{"compound": "YTiB₄", "space_group": "Pmmm", "method": "PET-OMAD-S (machine-learned potential)", "GH [GPa]": 171.8, "isotropic Young's modulus in the Voigt–Reuss–Hill (VRH) scheme [GPa]": 401.1, "highest Γ-point phonon frequency of the simulation cell [cm-1]": 886.1, "mixing enthalpy with respect to P6/mmm YB₂ and P6/mmm TiB₂ [meV atom⁻¹]": 77.37, "Poisson's ratio from the Hill-averaged bulk and shear moduli": 0.167, "longitudinal acoustic velocity (polycrystalline average) [km s⁻¹]": 9.342}